Computed values

We ran PBEsol+DMFT on NbS2 [P-6m2] and found that its largest lasting moment of a d shell in the paramagnet is 0.249 μB, its largest instantaneous moment of a d shell is 1.689 μB and its mass enhancement of the quasiparticles is 1.162. When LaRu2GeSi [I4mm] (ε_biax = +2.25% in the (001) plane) is calculated with PBEsol+DMFT, the largest lasting moment of a d shell in the paramagnet is 0.057 μB, the largest instantaneous moment of a d shell is 1.455 μB and the mass enhancement of the quasiparticles is 1.079. When VCo3Pd2 [C2/m] (on the lattice of VCo3Ni2) is calculated with PBEsol+DMFT, the largest lasting moment of a d shell in the paramagnet is 0.364 μB, the largest instantaneous moment of a d shell is 1.854 μB and the mass enhancement of the quasiparticles is 1.545. When Mo2CrRuN4 [P-3m1] is calculated with PBEsol+DMFT, the largest lasting moment of a d shell in the paramagnet is 0.959 μB, the largest instantaneous moment of a d shell is 2.122 μB and the mass enhancement of the quasiparticles is 1.557. When Fe5PdPt6 [Immm] is calculated with PBEsol+DMFT, the largest lasting moment of a d shell in the paramagnet is 2.717 μB and the largest instantaneous moment of a d shell is 2.904 μB. We ran PBEsol+DMFT on CuPtO3 [R-3] and found that its largest lasting moment of a d shell in the paramagnet is 0.925 μB and its largest instantaneous moment of a d shell is 0.979 μB. When Cr6Al2O [P-3m1] is calculated with PBEsol+DMFT, the largest lasting moment of a d shell in the paramagnet is 0.538 μB, the largest instantaneous moment of a d shell is 2.113 μB and the mass enhancement of the quasiparticles is 1.617. We ran PBEsol+DMFT on Y4FeRuCo2 [Pm] (ε_biax = +0.75% in the (010) plane) and found that its largest lasting moment of a d shell in the paramagnet is 0.978 μB, its largest instantaneous moment of a d shell is 2.002 μB and its mass enhancement of the quasiparticles is 1.711. We ran PBEsol+DMFT on Ni3Sb [I4/mmm] and found that its largest lasting moment of a d shell in the paramagnet is 0.087 μB, its largest instantaneous moment of a d shell is 0.965 μB and its mass enhancement of the quasiparticles is 1.455. We ran PBEsol+DMFT on Ba2NbIrO6 [Fm-3m] and found that its largest lasting moment of a d shell in the paramagnet is 0.000 μB and its largest instantaneous moment of a d shell is 1.407 μB. We ran PBEsol+DMFT on Ti3Pt [Pm-3m] and found that its largest lasting moment of a d shell in the paramagnet is 0.253 μB, its largest instantaneous moment of a d shell is 1.653 μB and its mass enhancement of the quasiparticles is 1.238. When ZrTiCo2 [Fm-3m] (-2.4% (111) biaxial strain, out-of-plane dimension fixed) is calculated with PBEsol+DMFT, the largest lasting moment of a d shell in the paramagnet is 0.460 μB, the largest instantaneous moment of a d shell is 1.618 μB and the mass enhancement of the quasiparticles is 1.645. We ran PBEsol+DMFT on Mn2FeAs [F-43m] (uniaxially strained by +1% along [111], zero transverse strain) and found that its largest lasting moment of a d shell in the paramagnet is 2.811 μB and its largest instantaneous moment of a d shell is 3.107 μB. We ran PBEsol+DMFT on V3SiO [Cmcm] and found that its largest lasting moment of a d shell in the paramagnet is 0.294 μB, its largest instantaneous moment of a d shell is 1.887 μB and its mass enhancement of the quasiparticles is 1.412. We ran PBEsol+DMFT on Mn5In [Cmmm] (uniaxially strained by -2% along [010]) and found that its largest lasting moment of a d shell in the paramagnet is 3.192 μB and its largest instantaneous moment of a d shell is 3.420 μB. When TlMnF3 [Pm-3m] is calculated with PBEsol+DMFT, the largest lasting moment of a d shell in the paramagnet is 4.903 μB and the largest instantaneous moment of a d shell is 4.913 μB. We ran PBEsol+DMFT on Sr3Cu2Fe2O5S2 [I4/mmm] (ε_biax = -1% in the (001) plane) and found that its largest lasting moment of a d shell in the paramagnet is 4.622 μB and its largest instantaneous moment of a d shell is 4.657 μB. When CaTi2O4 [Cmcm] (+0.5% biaxial strain in the (001) plane) is calculated with PBEsol+DMFT, the largest lasting moment of a d shell in the paramagnet is 0.229 μB, the largest instantaneous moment of a d shell is 1.334 μB and the mass enhancement of the quasiparticles is 1.447. When Hf2MnFeIr2Al2 [P-4m2] is calculated with PBEsol+DMFT, the largest lasting moment of a d shell in the paramagnet is 1.296 μB, the largest instantaneous moment of a d shell is 2.162 μB and the mass enhancement of the quasiparticles is 1.931. When MgRh4Al3 [Cmmm] is calculated with PBEsol+DMFT, the largest lasting moment of a d shell in the paramagnet is 0.022 μB, the largest instantaneous moment of a d shell is 1.089 μB and the mass enhancement of the quasiparticles is 1.077. We ran PBEsol+DMFT on Cu2Co2In3Sn [Pmm2] (on the lattice of Cu2Au2In3Sn) and found that its largest lasting moment of a d shell in the paramagnet is 1.066 μB, its largest instantaneous moment of a d shell is 1.661 μB and its mass enhancement of the quasiparticles is 2.898. We ran PBEsol+DMFT on Co2AgCu [P4mm] and found that its largest lasting moment of a d shell in the paramagnet is 1.219 μB, its largest instantaneous moment of a d shell is 1.738 μB and its mass enhancement of the quasiparticles is 3.632. When Mn2Ni9Sb [P4/mmm] is calculated with PBEsol+DMFT, the largest lasting moment of a d shell in the paramagnet is 3.404 μB and the largest instantaneous moment of a d shell is 3.593 μB. When CrV2ZnN [P4/mmm] (on the lattice of CrFe2ZnN) is calculated with PBEsol+DMFT, the largest lasting moment of a d shell in the paramagnet is 0.593 μB, the largest instantaneous moment of a d shell is 2.060 μB and the mass enhancement of the quasiparticles is 1.445. When Fe3Au2 [P4/mmm] is calculated with PBEsol+DMFT, the largest lasting moment of a d shell in the paramagnet is 2.638 μB and the largest instantaneous moment of a d shell is 2.788 μB. When RuIr3 [Pm-3m] (lattice parameters set to ZrIr3 values) is calculated with PBEsol+DMFT, the largest lasting moment of a d shell in the paramagnet is 0.171 μB, the largest instantaneous moment of a d shell is 1.603 μB and the mass enhancement of the quasiparticles is 1.077. We ran PBEsol+DMFT on Cr3Pt2Pd5 [P4/mmm] and found that its largest lasting moment of a d shell in the paramagnet is 3.673 μB and its largest instantaneous moment of a d shell is 3.882 μB. When CoPt2Pd3 [R32] is calculated with PBEsol+DMFT, the largest lasting moment of a d shell in the paramagnet is 1.723 μB, the largest instantaneous moment of a d shell is 1.966 μB and the mass enhancement of the quasiparticles is 2.087. We ran PBEsol+DMFT on SmMn2Sn2 [I4/mmm] (on the lattice of SmMn2Ge2) and found that its largest lasting moment of a d shell in the paramagnet is 2.216 μB and its largest instantaneous moment of a d shell is 2.762 μB. When Mn3B2 [P4/mbm] (P = 6 GPa) is calculated with PBEsol+DMFT, the largest lasting moment of a d shell in the paramagnet is 0.994 μB, the largest instantaneous moment of a d shell is 2.164 μB and the mass enhancement of the quasiparticles is 2.316. We ran PBEsol+DMFT on Fe3Co [Cmmm] and found that its largest lasting moment of a d shell in the paramagnet is 1.830 μB and its largest instantaneous moment of a d shell is 2.369 μB. When VFe2B4 [Immm] is calculated with PBEsol+DMFT, the largest lasting moment of a d shell in the paramagnet is 0.804 μB, the largest instantaneous moment of a d shell is 1.837 μB and the mass enhancement of the quasiparticles is 2.278.